optPBE-vdW predicts that Mn$_2$Ni$_{12}$InGa (space group I4/mmm) has a magnetic moment of 0.65 μB/atom.
optB88-vdW predicts that CoNiCu$_2$ (11$\bar{2}$0) (space group R$\bar{3}$m) (slab thickness = 4.9 Å) has a magnetic moment of 0.53 μB/atom.
DFT (PBEsol) predicts that MnFe$_2$Co$_3$ (110) (space group P4/mmm) (slab thickness = 8.0 Å) has a magnetic moment of 2.25 μB/atom.
HISS gives the (010) surface of Co4PdNi (space group Amm2) (7.6 Å film) a magnetic moment of 1.55 μB/atom.
DFT (r2SCAN) gives the (101) surface of CeRuAsO (space group P4/nmm) (10.8 Å film) a magnetic moment of 0.19 μB/atom.
v2-sregTM gives Fe$_2$Al (space group P$\bar{3}$m1) a magnetic moment of 1.44 μB/atom.
DFT (r2SCAN) gives the (110) surface of MnAl (manganese aluminum) (space group Pm$\bar{3}$m) (slab thickness = 6.2 Å) a magnetic moment of 1.80 μB/atom.
DFT (PBEsol) gives ZrFeOs2B2 (space group Cmmm) a magnetic moment of 0.22 μB/atom.
BLYP gives Ru2CoNi2Al3 (space group R3m) a magnetic moment of 0.31 μB/atom.
DFT (r2SCAN) gives a freestanding sheet of brucite-type H$_2$CoO$_2$ (2-layer stack) a magnetic moment of 0.60 μB/atom.
DFT (r2SCAN) gives TaV$_3$Pt$_8$Ni$_4$ (space group I222) a magnetic moment of 0.13 μB/atom.
DFT (LDA) predicts that Rh$_4$CoNi$_4$ (space group I4/mmm) has a magnetic moment of 0.52 μB/atom.